DFT results

According to r2SCAN+rVV10, (NH4)4(HTeOF3)(HTeSO5F3)(SO4) (P1) has an elastic constant (C45) of 0.3 GPa, an elastic constant (C46) of -0.4 GPa and an elastic constant (C56) of -0.3 GPa.
According to r²SCAN, Sc2GaGe (P21/m) has an elastic constant (C46) of 16.7 GPa.
At the r2SCAN+U level, MgTaMoO6 (P42nm) shows an elastic constant (C11) of 270 GPa, an elastic constant (C12) of 166 GPa, an elastic constant (C13) of 134 GPa, an elastic constant (C33) of 346 GPa, an elastic constant (C44) of 94.6 GPa and an elastic constant (C66) of 191 GPa.
According to r²SCAN, PdCrGeO6 (P42nm) has an elastic constant (C11) of 307 GPa, an elastic constant (C12) of 230 GPa, an elastic constant (C13) of 170 GPa, an elastic constant (C33) of 513 GPa, an elastic constant (C44) of 107 GPa and an elastic constant (C66) of 235 GPa.
At the r2SCAN+rVV10 level, C4H8Cl2CuN2O4 (C2/c) shows an elastic constant (C44) of 15.4 GPa, an elastic constant (C55) of 11.1 GPa, an elastic constant (C66) of 14.5 GPa, an elastic constant (C15) of 4.6 GPa, an elastic constant (C25) of -2.5 GPa and an elastic constant (C35) of -0.2 GPa.
At the r²SCAN level, Pb2TeO5 (C2/c) shows an elastic constant (C44) of 27.9 GPa, an elastic constant (C55) of 52.5 GPa, an elastic constant (C66) of 29.3 GPa, an elastic constant (C15) of -8.7 GPa, an elastic constant (C25) of 14.4 GPa and an elastic constant (C35) of -9.9 GPa.
At the r²SCAN level, HfNb2Fe (Cmcm) shows an elastic constant (C11) of 249 GPa, an elastic constant (C12) of 100 GPa, an elastic constant (C13) of 107 GPa, an elastic constant (C22) of 219 GPa, an elastic constant (C23) of 135 GPa and an elastic constant (C33) of 226 GPa.
According to r²SCAN, Zr4GeC2S (P-6m2) has an elastic constant (C11) of 282 GPa, an elastic constant (C12) of 91.4 GPa, an elastic constant (C13) of 100 GPa, an elastic constant (C33) of 297 GPa and an elastic constant (C44) of 121 GPa.
According to r²SCAN, Cu2PtGa (P4/mmm) has an elastic constant (C11) of 228 GPa, an elastic constant (C12) of 177 GPa, an elastic constant (C13) of 148 GPa, an elastic constant (C33) of 217 GPa, an elastic constant (C44) of 63.7 GPa and an elastic constant (C66) of 78.2 GPa.
At the r²SCAN level, Fe2As3 (R-3c) shows an elastic constant (C11) of 185 GPa, an elastic constant (C12) of 59.2 GPa, an elastic constant (C13) of 67.9 GPa, an elastic constant (C33) of 161 GPa, an elastic constant (C44) of 91.1 GPa and an elastic constant (C14) of -19.5 GPa.
According to r2SCAN+U, FeP3O9 (Cc) has an elastic constant (C44) of 46.8 GPa, an elastic constant (C55) of 51.8 GPa, an elastic constant (C66) of 63.1 GPa, an elastic constant (C15) of -16.7 GPa, an elastic constant (C25) of -1.7 GPa and an elastic constant (C35) of 1.2 GPa.
At the r2SCAN+rVV10 level, Ba2GeSbAs (P21/m) shows an elastic constant (C11) of 25.0 GPa, an elastic constant (C12) of 21.3 GPa, an elastic constant (C13) of 17.3 GPa, an elastic constant (C22) of 47.4 GPa, an elastic constant (C23) of 32.8 GPa and an elastic constant (C33) of 52.6 GPa.